vertical hafnium nitride chloride/platinum ditelluride heterostructure of monolayers by r2SCAN+rVV10 with HSE06 band edges → electron barrier from the lower sheet into the upper -0.259 eV
vertical cadmium chloride/WSTe heterostructure of monolayers by r2SCAN+rVV10 with HSE06 band edges → electron barrier from the lower sheet into the upper -0.594 eV